Calculated properties

r²SCAN + spin-orbit coupling run on BiCuP2Se6 (R-3, no. 148) (remark: The undoped crystal's own electrons and holes change the coefficient by 10 μV/K or more up to 10¹⁸ per cm³ at 900 K, and the second set's often at heavier doping and lower temperature too. Those values hang on the gap, and on giving electrons and holes the same relaxation time. r2SCAN usually makes a gap too narrow) finished: intrinsic σ/τ along the a axis at 600 K = 8.6e-05 ×10¹⁸ per Ω m s, σ_cc/τ at zero doping and T = 600 K = 2e-05 ×10¹⁸ per Ω m s
HSE06 + spin-orbit coupling run on Ba3Si2As4 (C2/c, no. 15) finished: intrinsic electrical conductivity divided by the relaxation time at 600 K = 2.6e-05 ×10¹⁸ per Ω m s
r²SCAN + spin-orbit coupling run on BaCuSF (P4/nmm) finished: intrinsic electrical conductivity divided by the relaxation time at 900 K = 0.00010 ×10¹⁸ per Ω m s
r²SCAN + spin-orbit coupling run on ordered Hg0.8Cd0.2S (P3m1, no. 156) (remark: The undoped crystal's own electrons and holes change the coefficient by 10 μV/K or more up to 10¹⁹ per cm³ at 300 K, up to 10²⁰ at 600 K and up to 10²⁰ at 900 K, and the second set's often at heavier doping and lower temperature too. Those values, of which some even have their sign reversed, hang on the gap, and on giving electrons and holes the same relaxation time. r2SCAN usually makes a gap too narrow) finished: σ_cc/τ at zero doping and T = 300 K = 0.16 ×10¹⁸ per Ω m s, σ_cc/τ at zero doping and T = 600 K = 0.64 ×10¹⁸ per Ω m s, σ_cc/τ at zero doping and T = 900 K = 1.1 ×10¹⁸ per Ω m s
HSE06 + spin-orbit coupling run on Ba2SrBN3 (P4/mmm, no. 123) finished: intrinsic σ/τ along the a axis at 900 K = 0.00016 ×10¹⁸ per Ω m s, σ_cc/τ at zero doping and T = 900 K = 0.00013 ×10¹⁸ per Ω m s
r²SCAN + spin-orbit coupling run on Sb2TeSe2 (R-3m, no. 166) (remark: The undoped crystal's own electrons and holes change the coefficient by 10 μV/K or more up to 10¹⁹ per cm³ at 600 K and up to 10²⁰ at 900 K, and the second set's often at heavier doping and lower temperature too. Those values, of which some even have their sign reversed, hang on the gap, and on giving electrons and holes the same relaxation time. r2SCAN usually makes a gap too narrow. HSE06 gives these bands a gap of 0.50 eV) finished: intrinsic electrical conductivity divided by the relaxation time at 600 K = 0.18 ×10¹⁸ per Ω m s, intrinsic electrical conductivity divided by the relaxation time at 900 K = 1.3 ×10¹⁸ per Ω m s
r²SCAN + spin-orbit coupling run on GeAs4Te7 (P-3m1, no. 164) (remark: The undoped crystal's own electrons and holes change the coefficient by 10 μV/K or more up to 10¹⁸ per cm³ at 300 K, up to 10¹⁹ at 600 K and up to 10²⁰ at 900 K, and the second set's often at heavier doping and lower temperature too. Those values, of which some even have their sign reversed, hang on the gap, and on giving electrons and holes the same relaxation time. r2SCAN usually makes a gap too narrow) finished: intrinsic electrical conductivity divided by the relaxation time at 600 K = 1.7 ×10¹⁸ per Ω m s, intrinsic electrical conductivity divided by the relaxation time at 900 K = 5.1 ×10¹⁸ per Ω m s
HSE06 + spin-orbit coupling run on marcasite iron ditelluride (Pnnm, no. 58) finished: intrinsic electrical conductivity divided by the relaxation time at 600 K = 0.00028 ×10¹⁸ per Ω m s, intrinsic electrical conductivity divided by the relaxation time at 900 K = 0.019 ×10¹⁸ per Ω m s